Ba4SrTa3O12 [Im-3m] / r2SCAN meta-GGA / mean Ba Bader volume 22.9 Å^3 / mean Sr Bader volume 13.8 Å^3 / mean Ta Bader volume 9.6 Å^3 / mean O Bader volume 13.7 Å^3
C12H23PSe [P-1] / r2SCAN+rVV10 / mean C Bader volume 8.7 Å^3 / mean H Bader volume 6.7 Å^3 / mean P Bader volume 8.9 Å^3 / mean Se Bader volume 37.6 Å^3
LiNi2Sn [Fm-3m] / r2SCAN meta-GGA / mean Li Bader volume 3.0 Å^3 / mean Ni Bader volume 15.2 Å^3 / mean Sn Bader volume 19.0 Å^3
CoNiP4O12 [C2/c] / r2SCAN+U / mean Ni Bader volume 8.7 Å^3 / mean Co Bader volume 9.3 Å^3 / mean P Bader volume 2.8 Å^3 / mean O Bader volume 15.1 Å^3
Ga4NiCo2Mn [R-3m] / r2SCAN meta-GGA / mean Mn Bader volume 11.5 Å^3 / mean Co Bader volume 12.6 Å^3 / mean Ni Bader volume 12.2 Å^3 / mean Ga Bader volume 12.6 Å^3
ReSrCl6 [R-3] / r2SCAN+rVV10 / mean Sr Bader volume 19.5 Å^3 / mean Re Bader volume 13.3 Å^3 / mean Cl Bader volume 29.5 Å^3
ZnPbTl2Br6 [P1] / r2SCAN+rVV10 / mean Tl Bader volume 33.3 Å^3 / mean Pb Bader volume 26.4 Å^3 / mean Zn Bader volume 13.3 Å^3 / mean Br Bader volume 39.0 Å^3
Co2Nb4N [Fd-3m] / r2SCAN meta-GGA / mean Nb Bader volume 14.6 Å^3 / mean Co Bader volume 14.6 Å^3 / mean N Bader volume 10.0 Å^3
Cu3PSe3S [Cm] / r2SCAN meta-GGA / mean Cu Bader volume 14.5 Å^3 / mean P Bader volume 15.2 Å^3 / mean Se Bader volume 25.3 Å^3 / mean S Bader volume 21.9 Å^3
C16H15N3OS [P-1] / r2SCAN+rVV10 / mean C Bader volume 10.1 Å^3 / mean H Bader volume 6.4 Å^3 / mean O Bader volume 13.3 Å^3 / mean N Bader volume 12.8 Å^3 / mean S Bader volume 31.4 Å^3
AgBa2Sb3 [Fmmm] / r2SCAN+rVV10 / mean Ba Bader volume 29.5 Å^3 / mean Ag Bader volume 27.8 Å^3 / mean Sb Bader volume 39.2 Å^3
ekanite (ThCa2Si8O20) / r2SCAN meta-GGA / mean Ca Bader volume 12.1 Å^3 / mean Th Bader volume 17.0 Å^3 / mean Si Bader volume 2.8 Å^3 / mean O Bader volume 17.4 Å^3